Computed values

## clean GaN(10-10) surface, Cl atom (bonded to Ga of the surface) of reacted Si2Cl6 (split into Cl4Si2 (on Ga and N) and 2 × Cl (on Ga)), coverage 1.01 per nm²
r2SCAN on r2SCAN+rVV10 geometries results
remark: other products may be lower
ground-state QTAIM charge of Cl: -0.64 e
Bader atomic charge q(Cl) in the core-hole final state, hole charge counted: 0.07 e
Bader electrons gained by the adsorbate upon core-hole creation (overestimates the charge transfer): 0.25

## bare a-Al$_{2}$O$_{3}$, Cl atom (in BCl2; bonded to B) of reacted BCl3 (split into BCl2 (on Al and O) and Cl (on Al)), coverage 0.90 per nm²
r2SCAN on r2SCAN+rVV10 geometries results
remark: one small patch, and a learned potential made the glass; other products may be lower
ground-state QTAIM charge of Cl: -0.71 e
Bader atomic charge q(Cl) in the core-hole final state, hole charge counted: 0.06 e
Bader electrons gained by the adsorbate upon core-hole creation (overestimates the charge transfer): 0.17

## hydroxylated (-111) surface of monoclinic HfO$_{2}$ with 2.3 terminal and 2.3 bridging OH groups per nm², Cl atom (bonded to Hf; accepting an H bond from O) of intact adsorbed HfCp2Cl2, coverage 0.76 per nm²
r2SCAN on r2SCAN+rVV10 geometries results
ground-state QTAIM charge of Cl: -0.71 e
Bader atomic charge q(Cl) in the core-hole final state, hole charge counted: 0.02 e
Bader electrons gained by the adsorbate upon core-hole creation (overestimates the charge transfer): 0.11

## bare Al(111), Cl atom (bonded to Ta, and to Al of the surface; Cl-Ta 2.46 Å, Cl-surface Al 2.59 Å) of intact adsorbed TaCl5, coverage 0.91 per nm²
r2SCAN on r2SCAN+rVV10 geometries results
ground-state QTAIM charge of Cl: -0.69 e
Bader atomic charge q(Cl) in the core-hole final state, hole charge counted: -0.08 e
Bader electrons gained by the adsorbate upon core-hole creation (overestimates the charge transfer): 0.73

## clean (110) surface of tungsten, Cl atom (in Cl3Si; bonded to Si) of the adsorbed product of the step SiCl4 → SiCl3* + Cl*, coverage 0.88 per nm²
r2SCAN on r2SCAN+rVV10 geometries results
remark: the product may have lower forms; a charge-transfer final state, so the main line may lie higher
Bader atomic charge q(Cl) in the core-hole final state, hole charge counted: -0.06 e
Bader electrons gained by the adsorbate upon core-hole creation (overestimates the charge transfer): 0.70

## clean (111) surface of gold, Cl atom (in Cl3Ti; bonded to Ti; one of 3 alike) of the adsorbed product of the step TiCl4 → TiCl3* + Cl*, coverage 0.86 per nm²
r2SCAN on r2SCAN+rVV10 geometries results
remark: the real surface's full reconstruction is left out; the product may have lower forms
ground-state QTAIM charge of Cl: -0.51 e
Bader atomic charge q(Cl) in the core-hole final state, hole charge counted: 0.04 e
Bader electrons gained by the adsorbate upon core-hole creation (overestimates the charge transfer): 0.65

## clean TiN(100) surface, Cl atom (in Cl4W; bonded to W, and to Ti of the surface; one of 4 alike) of the adsorbed product of the step WCl5 → WCl4* + Cl*, coverage 0.86 per nm²
r2SCAN on r2SCAN+rVV10 geometries results
remark: may be in another magnetic state; the product may have lower forms
ground-state QTAIM charge of Cl: -0.63 e
Bader atomic charge q(Cl) in the core-hole final state, hole charge counted: -0.05 e
Bader electrons gained by the adsorbate upon core-hole creation (overestimates the charge transfer): 0.73
max–min spread in initial-state Cl 2p3/2 chemical shifts among like atoms: 0.19 eV

## hydroxylated β-Ga$_{2}$O$_{3}$(010) surface with 5.8 terminal and 5.8 bridging OH groups per nm², Cl atom (bonded to Ga of the surface; accepting 3 H bonds from O) of reacted HCl (split into Cl (on Ga) and H (on O)), coverage 0.73 per nm²
r2SCAN on r2SCAN+rVV10 geometries results
remark: other products may be lower
ground-state QTAIM charge of Cl: -0.71 e
Bader atomic charge q(Cl) in the core-hole final state, hole charge counted: 0.03 e
Bader electrons gained by the adsorbate upon core-hole creation (overestimates the charge transfer): 0.26